{"formula": "dissociation of adsorbed PF into adsorbed F and P on Si-terminated tetragonal MoSi2(112)", "xc": "rev-vdW-DF2", "remark": "this method missed its lab check", "activation barrier relative to the adsorbed reactant [eV]": 0.39}
{"formula": "reaction Mo((CH3)3CN)2(CH3NCH2)(N(CH3)2)* → Mo((CH3)3CN)2(N(CH3)2)* + CH3NCH2* on Mo(110)", "xc": "optB88-vdW//rev-vdW-DF2", "remark": "the same calculation in rev-vdW-DF2 missed its lab check; the barrier may be too low, as DFT didn't follow the whole path", "activation barrier relative to the adsorbed reactant [eV]": 0.51}
{"formula": "elementary step SiCl2N(C(CH3)(NCH3))(CH3)* → SiClN(C(CH3)(NCH3))(CH3)* + Cl* on NiSi(111) with mixed Ni/Si termination", "xc": "r²SCAN+rVV10//rev-vdW-DF2", "remark": "the same calculation in rev-vdW-DF2 missed its lab check", "activation barrier relative to the adsorbed reactant [eV]": 0.60}
{"formula": "surface reaction COOH_ads → CO2_ads + H_ads on single-crystal Ru(10-15)", "xc": "rev-vdW-DF2", "remark": "this method missed its lab check", "activation barrier relative to the adsorbed reactant [eV]": 0.75}
{"formula": "the reaction Ru(cyclo[CH2CHCHCHCHCH])* → Ru* + cyclo[CH2CHCHCHCHCH]* on Ru/Si-terminated CsCl-type RuSi(110)", "xc": "r²SCAN+rVV10//rev-vdW-DF2", "remark": "the same calculation in rev-vdW-DF2 missed its lab check; a much lower path may exist; DFT didn't follow the whole path", "activation barrier relative to the adsorbed reactant [eV]": 1.97}
{"formula": "elementary step cyclo[CH(SiI2)CHCHCHCH]_ads → Cp_ads + SiI2_ads at the silicon-terminated CoSi2(111) surface", "xc": "RPBE//rev-vdW-DF2", "activation barrier relative to the adsorbed reactant [eV]": 0.36}
{"formula": "reaction Rh(C2H4)2(Cp)* → Rh(cyclo[CCHCHCHCH])(C2H4)2* + H* on Si-terminated MnP-type RhSi(011) (axes b < a < c)", "xc": "RPBE//rev-vdW-DF2", "remark": "the reactant is unbound in this method, so this means little", "activation barrier relative to the adsorbed reactant [eV]": 0.65}
{"formula": "the reaction CCCC* → CCC* + C* on Rh(211)", "xc": "rev-vdW-DF2", "remark": "this method missed its lab check", "activation barrier relative to the adsorbed reactant [eV]": 1.15}
{"formula": "dissociation of H from adsorbed SiH3OC(CF3)(CHC(CF3)(O)), leaving SiH2OC(CF3)(CHC(CF3)(O))* with H* also adsorbed, at Ir(211)", "xc": "optB88-vdW//rev-vdW-DF2", "remark": "the same calculation in rev-vdW-DF2 missed its lab check; it probably has a faster way to split; the saddle is mainly another motion than the bond's breaking", "activation barrier relative to the adsorbed reactant [eV]": 0.04, "saddle-point energy with respect to the gaseous reactant [eV]": -2.68}
{"formula": "SiBrN(CH3)2* → SiN(CH3)2* + Br* on the Si-terminated NbSi2(10-12) surface", "xc": "optB88-vdW//rev-vdW-DF2", "remark": "the same calculation in rev-vdW-DF2 missed its lab check", "activation barrier relative to the adsorbed reactant [eV]": 0.59}
{"formula": "the reaction CHNH* → CNH* + H* on Si-terminated NiSi2(111)", "xc": "r²SCAN+rVV10//rev-vdW-DF2", "remark": "the same calculation in rev-vdW-DF2 missed its lab check", "activation barrier relative to the adsorbed reactant [eV]": 1.13}
{"formula": "splitting of Ta(CH2)(CH3)2Cl2* into Ta(CH3)2Cl2* and CH2* on the Al3Ta(110) surface with aluminum as the outermost layer", "xc": "optB88-vdW//rev-vdW-DF2", "remark": "the same calculation in rev-vdW-DF2 missed its lab check", "activation barrier relative to the adsorbed reactant [eV]": 0.39}
{"formula": "the reaction IrF3* → IrF2* + F* on Al/Ir-terminated IrAl(110)", "xc": "r²SCAN+rVV10//rev-vdW-DF2", "remark": "the same calculation in rev-vdW-DF2 missed its lab check; further bonds break past the saddle", "activation barrier relative to the adsorbed reactant [eV]": 0.66}
{"formula": "reaction Ni(CO)4* → Ni(CO)3* + CO* on Al/Ni-terminated NiAl(110) precovered with 4.3 CO per nm²", "case": "0.94 nm² cell", "xc": "RPBE//rev-vdW-DF2", "remark": "an adsorbed state may be short-lived; it may split as it lands; the reactant is unbound in this method, so this means little", "activation barrier relative to the adsorbed reactant [eV]": 0.09}
{"formula": "CHNH2* → NH2* + CH* on the N-terminated ε-TaN(10-11) surface", "xc": "optB88-vdW//rev-vdW-DF2", "remark": "the same calculation in rev-vdW-DF2 missed its lab check", "activation barrier relative to the adsorbed reactant [eV]": 0.39}
{"formula": "dissociation of adsorbed CH2CH into CH2C* and H* on Al-terminated θ-CuAl2(001)", "xc": "r²SCAN+rVV10//rev-vdW-DF2", "remark": "the same calculation in rev-vdW-DF2 missed its lab check", "activation barrier relative to the adsorbed reactant [eV]": 1.35}